Crystal & System & Theory & Remark & Result \\
\hline
the transition state of the gas-phase protolysis WOF4 + N2H4 → WO(NH2NH)F3 + HF & singlet path & ωB97X-D3(BJ) & - & modulus of the imaginary frequency ω‡ 507 cm^-1; net charge of the first reactant fragment from Hirshfeld population analysis -0.39 e \\
gas-phase silylation TS for HfCl4 + Si2H6 → Hf(SiH3)Cl3 + SiH3Cl & on the singlet potential energy surface & ωB97X-D3(BJ) & - & modulus of the imaginary frequency ω‡ 213 cm^-1; hafnium–silicon interatomic distance for the additional bond joining the reactants 2.83 Å; order of the additional hafnium-silicon bond between the two reacting species from Mayer analysis 0.33; hafnium–hydrogen interatomic distance for the additional bond joining the reactants 2.24 Å; order of the additional hafnium-hydrogen bond between the two reacting species from Mayer analysis 0.18; net charge of the first reactant fragment from Hirshfeld population analysis -0.06 e \\
gas-phase silylation TS for SiHCl3 + SiH4 → SiH3SiCl3 + H2 & on the singlet potential energy surface & ωB97X-D3(BJ) & - & modulus of the imaginary frequency ω‡ 1425 cm^-1; silicon–hydrogen interatomic distance for the additional bond joining the reactants 1.56 Å; order of the additional silicon-hydrogen bond between the two reacting species from Mayer analysis 0.41; net charge of the first reactant fragment from Hirshfeld population analysis -0.11 e \\
transition state of the gas-phase oxidative addition MoCp2 + SiH4 → MoH(SiH3)Cp2 & on the singlet potential energy surface & ωB97X-D3(BJ) & spin-contaminated & modulus of the imaginary frequency ω‡ 196 cm^-1; net charge of the first reactant fragment from Hirshfeld population analysis 0.03 e; magnitude of the net spin population on the first reactant's atoms 0.04 \\
activated complex through which ZrCl4 and Si2H6 exchange ligands in the gas phase to form ZrHCl3 and SiH3SiH2Cl & on the singlet potential energy surface & ωB97X-D3(BJ) & - & modulus of the imaginary frequency ω‡ 210 cm^-1; d(Zr–Si) of the shorter extra bond linking the two reactants 3.18 Å; Mayer bond order of the shorter additional Zr-Si bond between the two reactants 0.21; Zr–Si bond length for the longer additional bond between the two reactants 3.34 Å; Zr-Si Mayer bond index for the longer of the additional bonds between the reactant fragments 0.12; zirconium–hydrogen interatomic distance for the additional bond joining the reactants 2.37 Å \\
transition state of the gas-phase abstraction Rh(C2H4)2(acac) + OH → Rh(CH3C(O)CHC(CH2)O)(C2H4)2 + H2O & doublet path; acac: acetylacetonate & ωB97X-D3(BJ) & - & modulus of the imaginary frequency ω‡ 972 cm^-1; carbon–oxygen interatomic distance for the additional bond joining the reactants 2.53 Å; order of the additional carbon-oxygen bond between the two reacting species from Mayer analysis 0.12; net charge of the first reactant fragment from Hirshfeld population analysis 0.08 e; total spin population on the atoms of the first reactant 0.35 \\
the transition state of the gas-phase protolysis WCl5 + N2H4 → W(NH2NH)Cl4 + HCl & doublet path, step 1 of 2 & ωB97X-D3(BJ) & - & modulus of the imaginary frequency ω‡ 67 cm^-1; chlorine–hydrogen interatomic distance for the additional bond joining the reactants 2.03 Å; order of the additional chlorine-hydrogen bond between the two reacting species from Mayer analysis 0.22; net charge of the first reactant fragment from Hirshfeld population analysis -0.43 e; total spin population on the atoms of the first reactant 0.97 \\
transition state (TS) of MoOF4(g) + Si(OH)(OSiH3)3(g) → MoO(OH)F3(g) + SiF(OSiH3)3(g) & singlet path; second reactant: a molecular model of a lone silanol; surface modeled: silica & ωB97X-D3(BJ) & - & modulus of the imaginary frequency ω‡ 67 cm^-1; net charge of the first reactant fragment from Hirshfeld population analysis 0.06 e \\
saddle point of the gas-phase WF6 + c-(CH2SiH2CH2SiH2) → W(CH2SiH2CH2SiH2F)F5 reaction & singlet path; second reactant: a molecular model of a carbosilane ring of two Si; surface modeled: a low-k organosilicate & ωB97X-D3(BJ) & - & modulus of the imaginary frequency ω‡ 246 cm^-1; net charge of the first reactant fragment from Hirshfeld population analysis -0.11 e \\
the transition state of the gas-phase ligand exchange SiHCl3 + Al(N(CH3)2)3 → SiHCl2N(CH3)2 + Al(N(CH3)2)2Cl & singlet path & ωB97X-D3(BJ) & - & modulus of the imaginary frequency ω‡ 77 cm^-1; net charge of the first reactant fragment from Hirshfeld population analysis 0.12 e \\
transition state of the gas-phase ligand exchange TaF5 + SiH3N(CH3)2 → Ta(N(CH3)2)F4 + SiH3F & on the singlet potential energy surface & ωB97X-D3(BJ) & - & modulus of the imaginary frequency ω‡ 132 cm^-1; net charge of the first reactant fragment from Hirshfeld population analysis -0.08 e \\
transition state of the gas-phase reaction CoCp(CO)2 + Si(NH2)4 → Co(NH2)(CO)2 + Si(NH2)3(cyclo[CHCHCHCHCH]) & triplet path; second reactant: a molecular model of an amino group; surface modeled: silicon nitride & ωB97X-D3(BJ) & another of the model's groups binds in the highest saddle, which may lie too low & modulus of the imaginary frequency ω‡ 170 cm^-1; cobalt–nitrogen interatomic distance for the additional bond joining the reactants 2.13 Å; order of the additional cobalt-nitrogen bond between the two reacting species from Mayer analysis 0.38; net charge of the first reactant fragment from Hirshfeld population analysis -0.13 e; total spin population on the atoms of the first reactant 1.92 \\
transition state of the gas-phase reaction Zr(N(CH3)2)4 + Si(NH2)4 → Zr(NHSi(NH2)3)(N(CH3)2)3 + HN(CH3)2 & singlet path; second reactant: a molecular model of an amino group; surface modeled: silicon nitride & ωB97X-D3(BJ) & another of the model's groups binds in the highest saddle, which may lie too low & modulus of the imaginary frequency ω‡ 1074 cm^-1; zirconium–nitrogen interatomic distance for the additional bond joining the reactants 2.45 Å; order of the additional zirconium-nitrogen bond between the two reacting species from Mayer analysis 0.37; net charge of the first reactant fragment from Hirshfeld population analysis -0.14 e \\
saddle point of the gas-phase SiCl(CH3)3 + c-(OSiH2OSiH2) → Si(CH3)3(OSiH2OSiH2Cl) reaction & singlet path; second reactant: a molecular model of a siloxane ring of two Si; surface modeled: silica & ωB97X-D3(BJ) & - & modulus of the imaginary frequency ω‡ 150 cm^-1; net charge of the first reactant fragment from Hirshfeld population analysis 0.00 e \\
transition state of the gas-phase abstraction Ru(cymene)(chd) + OH → Ru(cyclo[C(CH(CH3)2)CHCHC(CH2)CHCH])(chd) + H2O & doublet path; chd: 1,3-cyclohexadiene, cymene: p-cymene & ωB97X-D3(BJ) & - & modulus of the imaginary frequency ω‡ 1437 cm^-1; ruthenium–oxygen interatomic distance for the additional bond joining the reactants 2.15 Å; order of the additional ruthenium-oxygen bond between the two reacting species from Mayer analysis 0.45; net charge of the first reactant fragment from Hirshfeld population analysis 0.15 e; total spin population on the atoms of the first reactant 0.94 \\
transition state for gas-phase abstraction from SiH2I2 by atomic hydrogen to give SiH2I and HI & doublet pathway & ωB97X-D3(BJ) & - & modulus of the imaginary frequency ω‡ 220 cm^-1; net charge of the first reactant fragment from Hirshfeld population analysis 0.00 e; total spin population on the atoms of the first reactant 0.58 \\
the transition state of the gas-phase protolysis Ru(EtCp)(dmpd) + HCl → Ru(EtCp)Cl + Hdmpd & singlet path, step 1 of 2; Hdmpd: 2,4-dimethyl-1,3-pentadiene, dmpd: 2,4-dimethylpentadienyl & ωB97X-D3(BJ) & - & modulus of the imaginary frequency ω‡ 681 cm^-1; ruthenium–hydrogen interatomic distance for the additional bond joining the reactants 1.92 Å; order of the additional ruthenium-hydrogen bond between the two reacting species from Mayer analysis 0.21; net charge of the first reactant fragment from Hirshfeld population analysis 0.45 e \\
transition state of the gas-phase oxidative addition Rh(MeCp) + NH3 → RhH(MeCp)(NH2) & on the singlet potential energy surface & ωB97X-D3(BJ) & - & modulus of the imaginary frequency ω‡ 1164 cm^-1; net charge of the first reactant fragment from Hirshfeld population analysis 0.09 e \\
the transition state of the gas-phase ligand exchange MoCl4 + SiH3N(CH3)2 → Mo(N(CH3)2)Cl3 + SiH3Cl & triplet path & ωB97X-D3(BJ) & - & modulus of the imaginary frequency ω‡ 92 cm^-1; net charge of the first reactant fragment from Hirshfeld population analysis -0.06 e; total spin population on the atoms of the first reactant 1.95 \\
activated complex through which InF3 and Si2H6 exchange ligands in the gas phase to form InHF2 and SiH3SiH2F & on the singlet potential energy surface & ωB97X-D3(BJ) & - & modulus of the imaginary frequency ω‡ 181 cm^-1; indium–silicon interatomic distance for the additional bond joining the reactants 2.95 Å; order of the additional indium-silicon bond between the two reacting species from Mayer analysis 0.19; net charge of the first reactant fragment from Hirshfeld population analysis -0.08 e \\
transition state (TS) of C6H5NH2(g) + Si(OCH3)(OSiH3)3(g) → CH3OH(g) + Si(OSiH3)3(NHC6H5)(g) & singlet path; second reactant: a molecular model of a methoxy group; surface modeled: silica & ωB97X-D3(BJ) & - & modulus of the imaginary frequency ω‡ 164 cm^-1; net charge of the first reactant fragment from Hirshfeld population analysis 0.47 e \\
transition state for conversion of SiCl(CH3)3 and CH3OH into SiCl(CH3)2(OCH3) and CH4 by homogeneous vapor-phase protonolysis & on the singlet potential energy surface & ωB97X-D3(BJ) & - & modulus of the imaginary frequency ω‡ 1080 cm^-1; net charge of the first reactant fragment from Hirshfeld population analysis -0.15 e \\
transition state of the gas-phase abstraction Pt(MeCp)(CH3)3 + CH3 → Pt(MeCp)(CH2)(CH3)2 + CH4 & doublet pathway & ωB97X-D3(BJ) & - & modulus of the imaginary frequency ω‡ 1806 cm^-1; net charge of the first reactant fragment from Hirshfeld population analysis 0.05 e; total spin population on the atoms of the first reactant 0.49 \\
transition state (TS) of MoO2Br2(g) + Si(OCH3)(OSiH3)3(g) → MoO2(CH3O)Br(g) + SiBr(OSiH3)3(g) & singlet path; second reactant: a molecular model of a methoxy group; surface modeled: silica & ωB97X-D3(BJ) & - & modulus of the imaginary frequency ω‡ 49 cm^-1; net charge of the first reactant fragment from Hirshfeld population analysis 0.09 e \\
the transition state of the gas-phase reaction Hf(CH3O)3Cp + HOSiH2OSiH2OH → Hf(OSiH2OSiH2OH)(CH3O)3 + CpH & singlet path, step 2 of 2; path: direct proton transfer from the second OH; second reactant: a molecular model of a pair of neighbouring silanols; surface modeled: silica & ωB97X-D3(BJ) & - & modulus of the imaginary frequency ω‡ 1001 cm^-1; hafnium–oxygen interatomic distance for the additional bond joining the reactants 2.25 Å; order of the additional hafnium-oxygen bond between the two reacting species from Mayer analysis 0.46; net charge of the first reactant fragment from Hirshfeld population analysis 0.23 e \\
transition state of the gas-phase oxidative addition Ir(acac)(CO)2 + Si2H6 → Ir(SiH3)2(acac)(CO)2 & singlet path; acac: acetylacetonate & ωB97X-D3(BJ) & - & modulus of the imaginary frequency ω‡ 235 cm^-1; net charge of the first reactant fragment from Hirshfeld population analysis 0.15 e \\
gas-phase silylation TS for TiF4 + SiH2Cl2 → Ti(SiHCl2)F3 + HF & on the singlet potential energy surface & ωB97X-D3(BJ) & - & modulus of the imaginary frequency ω‡ 808 cm^-1; titanium–hydrogen interatomic distance for the additional bond joining the reactants 1.95 Å; order of the additional titanium-hydrogen bond between the two reacting species from Mayer analysis 0.17; net charge of the first reactant fragment from Hirshfeld population analysis -0.10 e \\
transition state of the gas-phase reaction RuO4 + Si(OH)2(OSiH3)2 → RuO3(OSi(OH)(OSiH3)2)(OH) & singlet path; second reactant: a molecular model of a geminal silanol; surface modeled: silica & ωB97X-D3(BJ) & - & modulus of the imaginary frequency ω‡ 935 cm^-1; net charge of the first reactant fragment from Hirshfeld population analysis 0.17 e \\
saddle point of the gas-phase CH3CH2SH + c-(OSiH2OSiH2) → CH3CH2SSiH2OSiH2OH reaction & singlet path; second reactant: a molecular model of a siloxane ring of two Si; surface modeled: silica & ωB97X-D3(BJ) & - & modulus of the imaginary frequency ω‡ 907 cm^-1; net charge of the first reactant fragment from Hirshfeld population analysis 0.04 e \\
the transition state of the gas-phase ligand exchange RuCl4 + SiH3N(CH3)2 → Ru(N(CH3)2)Cl3 + SiH3Cl & singlet path & ωB97X-V & - & modulus of the imaginary frequency ω‡ 151 cm^-1; net charge of the first reactant fragment from Hirshfeld population analysis -0.14 e \\
transition state for conversion of BCl3 and CH3OH into BCl2OCH3 and HCl by homogeneous vapor-phase protonolysis & on the singlet potential energy surface & ωB97X-D3(BJ) & - & modulus of the imaginary frequency ω‡ 1060 cm^-1; net charge of the first reactant fragment from Hirshfeld population analysis -0.20 e \\
transition state of the gas-phase reaction CoCp(CO) + C6H5OH → CoH(OC6H5)Cp(CO) & singlet path; second reactant: a molecular model of a phenolic hydroxyl; surface modeled: an oxidised carbon mask, or a resist & ωB97X-D3(BJ) & - & modulus of the imaginary frequency ω‡ 1205 cm^-1; net charge of the first reactant fragment from Hirshfeld population analysis 0.15 e \\